compound & space group & functional & result \\
\hline
sodium gallium telluride NaGaTe2 & I4/mcm & r²SCAN+rVV10 & incompressibility 27 GPa \\
magnesium cadmium tungsten oxide MgCd2WO6 & R3 & r²SCANh & calculated min. direct gap 3.62 eV; ρ 7.23 g/cm3 \\
Cs2S3 & Cmc21 & r²SCAN+rVV10 & incompressibility 16 GPa \\
BeF2 & I-4m2 & DFT-PBE & net magnetic moment μ 0.0 μB/atom \\
Mo3O8 & Cmmm & r²SCAN+U & formation enthalpy -1.9 eV atom⁻¹ \\
wurtz-stannite GaCd2AgS4 & - & hybrid DFT (HSE06) & net magnetic moment μ 0.0 μB/atom \\
intermetallic Mg2CuAl3 & P63/mmc & DFT (r2SCAN) & mean atomic volume 17 A^3/atom \\
manganese iron oxide MnFeO4 & P312 & DFT (r2SCAN) & maximum local moment m_max 3.79 μ_B; Js 0.21 T; Fermi-level spin polarization magnitude 100 %; FM stabilisation energy against the most favourable competing order -77 meV per magnetic atom \\
VCl2 & P-31c & r²SCAN+U+rVV10 & net magnetic moment μ 0.0 μB/atom \\
Th2AsI2 & R-3m & r²SCAN+rVV10 & formation enthalpy -1.4 eV atom⁻¹ \\
thallium tetrafluoroaluminate (TlAlF4) & P4/mbm & DFT (r2SCAN) & net magnetic moment μ 0.0 μB/atom \\
LiNaSiO3 & P21 & DFT (r2SCAN) & calculated energy band gap 5.3 eV \\